RhIrO4 in P21/c by r2SCAN meta-GGA -> energy above competing phases 6 meV/atom, states at Fermi level 0.53 per eV per atom
1T-VS2 in P-3m1, species: O2 by r2SCAN meta-GGA -> energy given off on taking up O2 4.97 eV per molecule, mass that the first step takes up as O2 12.2 %